Simulation summary

[r2SCAN] tetragonal Ga₂AuPdCa (I4̄m2): electric field gradient V_zz at Au = 7.97 ×10²¹ V/m², quadrupole asymmetry parameter for gold = 0.00, absolute value of eQV_zz/h at the gold nucleus = 105 MHz, highest pure quadrupole resonance frequency of gold = 52.7 MHz
[r2SCAN] tetragonal Ga₂PtRhSr (P4/nmm): electric field gradient V_zz at Pt = -8.34 ×10²¹ V/m², quadrupole asymmetry parameter for platinum = 0.00
[r2SCAN+SOC] hexagonal Co₆HfSi₄ (P6̄m2): magnetic anisotropy energy density = -0.094 MJ/m³, MCA energy = -0.025 meV per magnetic atom
[r2SCAN with HSE06 band edges] monoclinic W₂BaTeO₉ (P2₁), Nb_W center, on the 2a site, fractional coordinates 0.28, 0.52, 0.26: number of unpaired electrons in the 0 charge state = 1, number of unpaired electrons in the -1 charge state = 0.00
[HSE06] amorphous hafnium-oxygen (33.3 at.% Hf and 66.7 at.% O), Agᵢ center, mean across sites (remark: this method failed its lab check; a learned potential made the glass; the carrier often lies away from the defect): ε(3+/2+) − E_v = 1.75 eV, E_c − ε(3+/2+) = 3.86 eV, ε(3+/1+) − E_v = 1.27 eV, E_c − ε(3+/1+) = 4.35 eV
[r2SCAN+rVV10] tetragonal OsCs₂O₂Br₄ (I4/mmm): absolute value of eQV_zz/h at the osmium nucleus = 1514 MHz, highest pure quadrupole resonance frequency of osmium = 757 MHz
[r2SCAN with HSE06 band edges] Ba5SrO6 (C2/m), interstitial Sr (remark: further charges may be stable): ε(2+/1+) − E_v = 3.47 eV
[r2SCAN] MgPt2In (P4/mmm): electric field gradient V_zz at Pt = 12.5 ×10²¹ V/m², quadrupole asymmetry parameter for platinum = 0.49
[r2SCAN] tetragonal PtIr₅La₈ (I4̄): electric field gradient V_zz at Pt = -24.4 ×10²¹ V/m², quadrupole asymmetry parameter for platinum = 0.00
[r2SCAN] tetragonal Ga₂Ir₄MgSc (P4/mmm), Mössbauer signal from 193Ir nuclei: iridium quadrupole splitting Δ = -0.21 mm/s
[r2SCAN] rhombohedral Zn₁₅Au₂Sc₂ (R3̄m): electric field gradient V_zz at Au = 2.76 ×10²¹ V/m², quadrupole asymmetry parameter for gold = 0.00
[r2SCAN] orthorhombic ScAuSrSe₃ (Cmcm): absolute value of eQV_zz/h at the gold nucleus = 148 MHz, highest pure quadrupole resonance frequency of gold = 82.9 MHz
[r2SCAN+rVV10] rhombohedral HgRb₄Cl₆ (R3̄c): electric field gradient V_zz at Hg = -0.071 ×10²¹ V/m², quadrupole asymmetry parameter for mercury = 0.00, absolute value of eQV_zz/h at the mercury nucleus = 0.663 MHz, highest pure quadrupole resonance frequency of mercury = 0.331 MHz
[r2SCAN] rhombohedral Pd₂Y₃ (R3̄): width of the hyperbolic region = 0.00 eV
[HSE06] AlN (Fm-3m), interstitial Al: ε(1-/2-) − E_v = 5.79 eV, E_c − ε(1-/2-) = 0.27 eV, ε(2-/3-) − E_v = 5.84 eV, E_c − ε(2-/3-) = 0.22 eV
[r2SCAN+rVV10 with HSE06 band edges] GaSe/Bi₂Te₂S van der Waals heterostructure: conduction band offset (GaSe relative to Bi₂Te₂S) = 1.641 eV
[r2SCAN] orthorhombic Sn₃PtLa₂ (Pmm2): electric field gradient V_zz at Pt = 25.4 ×10²¹ V/m², quadrupole asymmetry parameter for platinum = 0.53
[r2SCAN] tetragonal ZnIr₄ (I4/m), Mössbauer signal from 193Ir nuclei: iridium quadrupole splitting Δ = 1.24 mm/s, electric field gradient V_zz at Ir = 7.37 ×10²¹ V/m², quadrupole asymmetry parameter for iridium = 0.75
[r2SCAN] Ta contact to InGaAs₂(110): γ_int = 0.19 J/m2
[HSE06] α-quartz GeO₂, Al_Ge-P_Ge associate (remark: the host may rearrange around Al_Ge–P_Ge(-2); Al_Ge–P_Ge(-2) may not be converged; at or just beyond a band edge in HSE06): ε(0/2-) − E_v = 5.79 eV, E_c − ε(0/2-) = -0.24 eV
[r2SCAN] orthorhombic PdLaCa₂ (Cmcm): NN La–Pd separation = 2.85 Å, NN Ca–Pd separation = 3.08 Å
[r2SCAN] HoPtGe2 (Immm): electric field gradient V_zz at Pt = 6.11 ×10²¹ V/m², quadrupole asymmetry parameter for platinum = 0.84
[r2SCAN with HSE06 band edges] orthorhombic MgTe₂O₅ (Pbcn), Mgᵢ center (remark: further charges may be stable): number of unpaired electrons in the +2 charge state = 0.00, number of unpaired electrons in the +1 charge state = 1, number of unpaired electrons in the 0 charge state = 0.00
[r2SCAN] monoclinic IrFe₃ (P2/m): electric field gradient V_zz at Ir = -6.16 ×10²¹ V/m², quadrupole asymmetry parameter for iridium = 0.04, absolute value of eQV_zz/h at the iridium nucleus = 122 MHz, highest pure quadrupole resonance frequency of iridium = 60.8 MHz